Computed values

Compound  System  Method  Remark  Lower limit of log_10[R_uptake(Mo(110))/R_uptake(SiO₂)] at 150 °C  Lower limit of log_10[R_uptake(Mo(110))/R_uptake(SiO₂)] at 250 °C  Lower limit of log_10[R_uptake(Mo(110))/R_uptake(SiO₂)] at 350 °C  Upper end of the range of log10(rate on Mo(110) / rate on SiO₂) for uptake at 150 °C  Upper end of the range of log10(rate on Mo(110) / rate on SiO₂) for uptake at 250 °C  Upper end of the range of log10(rate on Mo(110) / rate on SiO₂) for uptake at 350 °C
bare molybdenum(110) versus amorphous SiO₂, OH coverage 4.1 nm⁻²  initial uptake of HfCl4 after the inhibitor pyridine (100 Pa; a full layer wherever it stays), precursor gas at 10 Pa  transition-state theory on rev-vdW-DF2//r²SCAN+rVV10 (no better than guessing on published processes)  this method missed its lab check on sticking probabilities; first steps on ideal surfaces, not a film's selectivity; one patch of a glass that a learned potential made; the limits are for a further step that takes 1 s or no time; the slab has a lower form; this approach missed its lab check on selectivity  -15.0  -14.8  -14.5  -11.6  -9.8  -8.2